Calculated properties

Within r2SCAN on HSE06 geometries, a vacancy of O in rutile TiO2 (P42/mnm) (charge +1, spin 1/2, about Cs symmetry, nucleus: Ti with 6 O at 1.87 to 2.02 Å, 2.82 Å from the atom with the most spin) (remark: not checked against measurements; the defect's images may have set the spin's place; its structure isn't quite that of the measured centre) is found to have an e²qQ/h of ⁴⁷Ti of 26.3 MHz.